[r²SCAN+rVV10] LiAgAl2Te4 (space group I-4): calculated band gap = 2.4 eV